Computed values

cubic zirconium(III) nitride (Fm3̄m), zirconium vacancy hopping, self-diffusion, chemical potentials bounded by the elemental phases or spontaneous vacancy formation, competing compounds not considered / optB86b-vdW on r2SCAN geometries (remark: the same calculation in r2SCAN missed its lab check; diffusion in real samples may be far faster) / Q with thermal equilibrium vacancies (Zr-rich limit) 7.32 eV / Q with thermal equilibrium vacancies (N-rich limit) 4.50 eV